r2SCAN meta-GGA run on ThPd5Cd2 in I4/mmm finished: density = 11.57 g cm⁻³, decomposition energy (negative if stable) = 18 meV atom⁻¹, atomisation energy per atom = 4.26 eV atom⁻¹, density of states at the Fermi energy = 0.32 per eV per atom
r2SCAN+rVV10 run on AgY3SiSe7 in R3 finished: V/N = 26.4 Å³/atom
r2SCAN meta-GGA run on Th4Co5AlSi14 in I4 finished: magnetic moment per atom = 0.00 μB per atom
r2SCAN+rVV10 run on AgS in P63/mmc finished: calculated E_gap = 0.00 eV
r2SCAN, against HSE06's band edges run on SnBaS2 in P2_1/c, In substituting for Sn finished: donor ionization energy = 1.70 eV, acceptor ionization energy ΔE_A from the valence band edge = 0.92 eV, ionization energy of the deepest defect level, measured from the nearer band edge = 0.92 eV, acceptor PL peak energy = 0.75 eV, classical capture barrier height in the configuration coordinate diagram = 0.22 eV
r2SCAN+rVV10 run on CO2 in R-3m finished: E_ST(h⁺) = 0.19 eV, STH level depth = 1.01 eV
r2SCAN meta-GGA run on Ti5NbC4 in C2/m finished: formation enthalpy = -0.80 eV atom⁻¹
HSEsol run on Zn15Mg16BaTe32 in P-42m finished: formation enthalpy = -0.80 eV atom⁻¹
r2SCAN meta-GGA run on Hf5Sn3 in P63/mcm, (10-10) surface finished: E_surf = 1.58 J/m²
r2SCAN meta-GGA run on Bi4YTm3 in Pm-3m finished: V/N = 30.6 Å³/atom
HSE06 hybrid DFT run on WEuBaO5 in Pnma finished: calculated E_gap = 1.26 eV
r2SCAN meta-GGA run on TaTiMgLiO6 in R3 finished: formation enthalpy = -3.07 eV atom⁻¹
r2SCAN meta-GGA run on TcTaSn16Zr6O48 in P-31m finished: formation enthalpy = -2.26 eV atom⁻¹
r2SCAN meta-GGA run on Cr3Si-type HgZr3 finished: magnetic moment per atom = 0.00 μB per atom
DFT (PBEsol) run on SrSeO4 in Ia-3d finished: largest {hkl} Wulff area fraction = 74 %, Wulff shape flatness = 1, elongation ratio of the Wulff shape = 1, ECS sphericity = 0.94
r2SCAN meta-GGA run on Nb3BiNa11KO16 in Cm finished: bulk modulus K = 62 GPa
r2SCAN+rVV10 run on AuSr2As in Fm-3m finished: calculated E_gap = 0.72 eV
r2SCAN meta-GGA run on BaZnSi in P4/nmm, (001) surface finished: workfunction = 1.90 eV
r2SCAN+rVV10 run on Li2Ca(CO3)2·2H2O in P21/c finished: bulk modulus K = 50 GPa
r2SCAN meta-GGA run on MgWN2 in P21/m finished: bulk modulus K = 246 GPa
DFT (PBEsol) run on Zn12As7Te2 in C2/m finished: shear modulus = 25 GPa, elastic modulus (E) = 66 GPa
r2SCAN+D4 run on Ac2FrSbTe2 in P-3m1 finished: shear modulus = 18 GPa, elastic modulus (E) = 46 GPa
r2SCAN+rVV10 run on Zn5CdRb2O7 in Pmn2_1 finished: formation enthalpy = -1.56 eV atom⁻¹
r2SCAN meta-GGA run on Zr3Ni3InSb2 in Imm2 finished: density = 7.85 g cm⁻³, decomposition energy (negative if stable) = -7 meV atom⁻¹, atomisation energy per atom = 5.01 eV atom⁻¹, density of states at the Fermi energy = 0.32 per eV per atom
r2SCAN meta-GGA run on LiSiB6(112) slab in Imma (remark: perhaps lowered by a distortion) finished: E_surf = 2.08 J/m²
r2SCAN meta-GGA run on Ru3Bi4O12 in I-43d finished: magnetic moment per atom = 0.00 μB per atom
r2SCAN+rVV10 run on CoSiTe(100) slab in P2_1/c, nonmagnetic calculation finished: E_vac − E_VBM = 5.06 eV
r2SCAN+rVV10 run on MoCa3O6 in P2_1/c finished: bulk modulus K = 134 GPa
r2SCAN meta-GGA run on NbZrHf4Sc2N8 in P4/mmm finished: formation enthalpy = -1.91 eV atom⁻¹
r2SCAN+rVV10 run on SnOF2 in Pnma finished: density = 5.40 g cm⁻³, decomposition energy (negative if stable) = 70 meV atom⁻¹, atomisation energy per atom = 4.36 eV atom⁻¹; vs lab value: SnOF2 (cubic): density 4.77 g/cm³
r2SCAN meta-GGA run on Ir8Na9O24 in R-3 finished: highest magnetic moment on any atom = 0.72 μB, μ_0M_s = 0.07 T, energy change from FM to the most stable non-FM ordering = -11 meV per magnetic atom
r2SCAN meta-GGA run on Mn2AlSi2 in C2/m finished: magnetic moment per atom = 0.00 μB per atom